First-principles data

Compound & Space group & System & Functional & Remark & Mean electron mass [electron masses] & measured \\
\hline
AlIn₂N₄Y & Pmm2 & - & mBJ & - & 0.17 & - \\
As₂MgSi & Pna2₁ & - & LDA & - & 0.38 & - \\
AlLaMgO₄ & I4mm & - & PBE & - & 0.35 & - \\
AuBiS₂ & P6̄m2 & - & r2SCAN & - & 0.41 & - \\
Al5B2P7 & Imm2 & +1.5% biaxial strain in the (001) plane & PBEsol & - & 0.35 & - \\
Mg4CuGaO6 & P2/m & at 2 GPa & mBJ & - & 0.53 & - \\
GeSi4C5 & P3m1 & - & PBEsol & - & 0.34 & - \\
F₂Pb & Fm3̄m & +2.4% isotropic strain within the (001) plane & PBE & - & 0.73 & - \\
Mg7PbSe6Te2 & Amm2 & +2.4% uniaxial strain along [001], other dimensions held & PBEsol & - & 0.59 & - \\
Ag₃P₇Sn & P2₁/m & - & PBEsol & - & 0.31 & - \\
GeSi15 & Amm2 & +1.5% biaxial strain in the (010) plane, other dimensions held & revTPSS & doubtful & 0.48 & - \\
Ge4SSe3 & Pm & -2.4% biaxial strain in the (001) plane & LDA & doubtful: the gap is so narrow that the bands may be inverted & 0.20 & - \\
CaCl₆PbSn & P312 & - & PBEsol & - & 0.61 & - \\
Ruddlesden-Popper Sr2SnO4 & I4/mmm & +2.4% biaxial strain in the (100) plane & PBEsol & - & 0.34 & - \\
GaN₃Sc₂ & P3̄m1 & +2.4% isotropic strain within the (0001) plane & rev-vdW-DF2 & - & 0.42 & - \\
GaO₄P & I4̄ & uniaxial strain ∥ [110]: +1.2% & r2SCAN & - & 0.55 & - \\
Al₂BN₄Sc & Cm & - & optB88-vdW & - & 1.47 & - \\
γ-N₄Si₃ & Fd3̄m & +1.6% isotropic strain within the (110) plane & GFN1-xTB (tight binding) & - & 1.00 & N4Si3 (amorphous): electron mass = 0.5 m_e (film, approximate value) \\
B₂Cd₂O₅ & P1̄ & - & PBE & - & 0.43 & - \\
BaCaHf2O6 & Pm & +1.5% uniaxial strain along [010] & PBEsol & - & 0.55 & - \\
MgHgS2 & R3m & - & GLLB-SC & - & 0.16 & - \\
ordered YSc₀.₅In₀.₅N₂ & P2/m & - & PBEsol & - & 0.26 & - \\
ordered AlSe₀.₇₅S₀.₂₅ & P3m1 & +3% (0001) biaxial strain, out-of-plane dimension fixed & r2SCAN & - & 0.69 & - \\
ordered SnS₀.₆Se₁.₄ & Cm & - & r²SCAN+rVV10 & - & 0.30 & - \\
CsCl-type CsH & Pm-3m & +1.5% shear strain between [110] and [001] & r2SCAN & doubtful & 0.39 & - \\
ordered W₀.₅Mo₀.₅SSe & P6̄m2 & uniaxial strain ∥ [11̄00]: +1% & PBE & - & 0.63 & - \\
O₅SnW & I4mm & - & PBE & - & 1.03 & - \\
Bi2Sn2O7 & Fd-3m & on the lattice of Bi2Ru2O7 & r2SCAN & - & 0.39 & - \\
TiNiSi & F-43m & - & PBE & - & 0.90 & - \\
C₂SiTi & R3m & - & PBE & - & 0.79 & - \\
ordered CaZr₀.₅Ti₀.₅O₃ & I4/m & - & BLYP & doubtful & 1.01 & - \\
ordered Cd₀.₂₅Zn₀.₇₅S₀.₇₅Se₀.₂₅ & R3m & - & PBEsol+D3(BJ) & - & 0.14 & - \\